Calculated properties

With r2SCAN+rVV10, we obtain for Ti3Ni (Imm2) a D(E) averaged from about 0.4 eV below to about 0.4 eV above E_F of 1.078 states/eV per atom.
Calculations on Y7LuC3N (R3m, no. 160) with r2SCAN+SOC yield a D(E) averaged from about 0.4 eV below to about 0.4 eV above E_F of 0.670 states/eV per atom.
With r2SCAN+SOC, we obtain for Sr3RhN3 (P63/m, no. 176) a D(E) averaged from about 0.4 eV below to about 0.4 eV above E_F of 0.561 states/eV per atom.
With r2SCAN+D3(BJ), we obtain for a neutral B_i center in CaLa2Bi9 (P4/mmm, no. 123) (cell size N_atoms = 24) a D(E) averaged from about 0.4 eV below to about 0.4 eV above E_F of 0.470 states/eV per atom.
Calculations on NbMo2 (Fd-3m) with rSCAN yield a D(E) averaged from about 0.4 eV below to about 0.4 eV above E_F of 1.025 states/eV per atom.
With BEEF-vdW, we obtain for As substituting for Sb in Zr6IrSb2 (P-62m) (16.7% As) a D(E) averaged from about 0.4 eV below to about 0.4 eV above E_F of 0.817 states/eV per atom.
With r2SCAN+SOC, we obtain for TiCoPdGa (I-4m2, no. 119) a D(E) averaged from about 0.4 eV below to about 0.4 eV above E_F of 0.518 states/eV per atom.
Calculations on Zr5Ga2Sb (Fmmm, no. 69) with HSE06 hybrid DFT yield a D(E) averaged from about 0.4 eV below to about 0.4 eV above E_F of 0.842 states/eV per atom.
With r2SCAN meta-GGA, we obtain for a neutral Cu-on-Ag antisite (12-fold site) in AgCu2 (C2/m) (36-atom cell) a D(E) averaged from about 0.4 eV below to about 0.4 eV above E_F of 0.294 states/eV per atom.
Calculations on HfTiN2 (I41/amd, no. 141) with WC yield a D(E) averaged from about 0.4 eV below to about 0.4 eV above E_F of 0.396 states/eV per atom.
With DFT (PBEsol), we obtain for a S_O center in eta-carbide-type Ti3Cu3O (substitution level 1/4) (remark: doubtful: the average over energy may be far from the value at the Fermi level itself, and can even change the other way) a D(E) averaged from about 0.4 eV below to about 0.4 eV above E_F of 0.895 states/eV per atom.
With rVV10, we obtain for a W_Co center in TiCo (Pm-3m, no. 221) (substitution level 1/16) a D(E) averaged from about 0.4 eV below to about 0.4 eV above E_F of 1.004 states/eV per atom, a spin polarization P close to the Fermi level of 20.74 % and a maximum local spin moment of 0.858 μ_B.
With HSE06 hybrid DFT, we obtain for a Pt_Cu center in Ti2Ta2Ru3Cu (R3m, no. 160) (substitution level 1/4) a D(E) averaged from about 0.4 eV below to about 0.4 eV above E_F of 0.390 states/eV per atom.
Calculations on a neutral C_i center in Sc3Pd12Sb (P4/mmm, no. 123) (cell size N_atoms = 32) with r2SCAN+D3(BJ)-ATM yield a D(E) averaged from about 0.4 eV below to about 0.4 eV above E_F of 0.338 states/eV per atom.
With DFT (PBEsol), we obtain for a neutral V_Si center (next to 2 C) in Ge3Si4C3 (Cm, no. 8) (cell size N_atoms = 30) (remark: doubtful: a label or description may not fit the structure that was computed) a D(E) averaged from about 0.4 eV below to about 0.4 eV above E_F of 0.159 states/eV per atom.
With mBEEF, we obtain for Ni3CuAl6 (P3m1, no. 156) a D(E) averaged from about 0.4 eV below to about 0.4 eV above E_F of 0.223 states/eV per atom.
Calculations on a N_C center (site 3 of 5) in Si6C5Ge (Pm, no. 6) (substitution level 1/10) with DFT (PBEsol) yield a D(E) averaged from about 0.4 eV below to about 0.4 eV above E_F of 0.126 states/eV per atom.
With DFT (PBEsol), we obtain for a Zn_Tl center in Tl2CuNiF6 (P4/mmm, no. 123) (substitution level 1/6) (remark: not the ground state) a D(E) averaged from about 0.4 eV below to about 0.4 eV above E_F of 0.389 states/eV per atom, a spin polarization P close to the Fermi level of -34.51 %, a total spin magnetic moment of the cell of 5.799 μ_B and a maximum local spin moment of 1.657 μ_B.
With r2SCAN meta-GGA, we obtain for Ba2Au7Sn (P-4m2) a D(E) averaged from about 0.4 eV below to about 0.4 eV above E_F of 0.336 states/eV per atom.
Calculations on Ge substituting for Bi in Ba3ScBi2O9 (P-3m1) (1 in 4) with DFT (PBEsol) yield a D(E) averaged from about 0.4 eV below to about 0.4 eV above E_F of 0.080 states/eV per atom.
With r2SCAN meta-GGA, we obtain for Sc2ZrTi3Nb2C8 (C2/m) a D(E) averaged from about 0.4 eV below to about 0.4 eV above E_F of 0.162 states/eV per atom and a mixing energy relative to ScZr2NbC4 and ScTi2NbC4 in the Imma structure of 26.23 meV atom⁻¹.
Calculations on a Cu_Ru center in Sc3Ru3BP2 (P-62m, no. 189) (x_Cu = 16.7%) with DFT (PBEsol) yield a D(E) averaged from about 0.4 eV below to about 0.4 eV above E_F of 0.365 states/eV per atom.
Calculations on Au substituting for Nb in WC-type NbN (P-6m2) (1 in 27) with r2SCAN+SOC (remark: doubtful: the average over energy may be far from the value at the Fermi level itself, and can even change the other way) yield a D(E) averaged from about 0.4 eV below to about 0.4 eV above E_F of 0.116 states/eV per atom.
Calculations on a neutral V_Y center (14-fold site) in Y3Sb (P1, no. 1) (cell size N_atoms = 32) with HSE06 hybrid DFT yield a D(E) averaged from about 0.4 eV below to about 0.4 eV above E_F of 0.963 states/eV per atom.
Calculations on Sr2RhAuC (P4/mmm, no. 123) with r2SCAN meta-GGA yield a D(E) averaged from about 0.4 eV below to about 0.4 eV above E_F of 0.343 states/eV per atom, a G_Hill of 33.47 GPa, an E_VRH of 86.36 GPa, an elastic stiffness c11 of 114.0 GPa, an elastic stiffness c12 of 25.40 GPa and an elastic stiffness c13 of 21.38 GPa.
Calculations on L10 AuCu (P4/mmm) with HSE06 hybrid DFT yield a D(E) averaged from about 0.4 eV below to about 0.4 eV above E_F of 0.239 states/eV per atom.
Calculations on SrIrSi (P4/nmm, no. 129) with optB88-vdW yield a D(E) averaged from about 0.4 eV below to about 0.4 eV above E_F of 0.473 states/eV per atom.
Calculations on an I_Te center in BaAg3Te3 (R-3, no. 148) (substitution level 1/12) with HISS yield a D(E) averaged from about 0.4 eV below to about 0.4 eV above E_F of 0.428 states/eV per atom.
With HISS, we obtain for a neutral V_As center (site 2 of 3) in Zr2CuAs4 (P-4m2, no. 115) (cell size N_atoms = 28) a D(E) averaged from about 0.4 eV below to about 0.4 eV above E_F of 0.177 states/eV per atom.
With optB88-vdW, we obtain for a neutral Si_Sn center (site 5 of 6) in Sn6GeSi5 (Pm, no. 6) (cell size N_atoms = 24) a D(E) averaged from about 0.4 eV below to about 0.4 eV above E_F of 0.062 states/eV per atom.
With HSE06 hybrid DFT, we obtain for an Ag_Au center in AuCu2 (P63/mmc, no. 194) (x_Ag = 8.33%) a D(E) averaged from about 0.4 eV below to about 0.4 eV above E_F of 0.228 states/eV per atom.
Calculations on a neutral H_i center in palladium monotelluride (PdTe) (R-3m, no. 166) (cell size N_atoms = 28) with r2SCAN meta-GGA yield a D(E) averaged from about 0.4 eV below to about 0.4 eV above E_F of 0.482 states/eV per atom.